Computed values

[DFT (r2SCAN)] CaPS3, neutral Ca vacancy in a sheet, 40-atom cell (remark: doubtful): E_vac − E_VBM = 6.99 eV
[DFT (r2SCAN)] HfTaB4 in P6/mmm, (11-20) surface plane, 7.8 Å thick film: average nearest-neighbor distance ⟨d_NN⟩ = 2.002 Å, slab thickness between the outermost nuclei = 6.377 Å, closest atom–atom distance = 1.771 Å